Calculated properties

DFT (r2SCAN) predicts that Al (space group Fm-3m) has an electrical resistivity at 300 K of 2.1 micro-ohm cm. In experiments on it, the resistivity is 2.82 μΩ cm (bulk).
DFT (PBEsol) gives NbWC (space group #129) an electrical resistivity at 300 K of 24.6 micro-ohm cm.